Calculated properties

[ωB97M-V//r2SCAN+rVV10] H2O adsorbed on Cl-terminated Ge(100)-(2×1) with one Cl per dimer atom, molecular adsorption, coverage 0.78 nm⁻² (remark: not checked against measurements): binding energy to the surface (negative if bound) = -0.61 eV
[r²SCAN] low-density non-crystalline InGaZnO4 (mass density 5.24 g/cm³), O atom (bonded to 2 In and 2 Ga; 3.58 Å from the defect) at interstitial H (charge -1; as a hydroxyl; nearest metals Ga at 2.4 Å, Zn at 2.8 Å, In at 2.9 Å, Ga at 3.0 Å and Ga at 3.2 Å) (remark: not checked against measurements; a learned potential made the glass; it may ionize in a larger cell; metals trap two of the electrons, and in HSE06 such forms are almost never as stable as charge +1; includes a lasting rearrangement of the glass; without the cell's charged background, about 0.2 eV higher per unit of positive charge; with the core hole its sign may differ): initial-state ΔBE(O 1s) vs. the O mean in the defect-free film = 0.23 eV, initial-state O 1s core-level binding energy shift relative to the same atom in the defect-free structure = 0.03 eV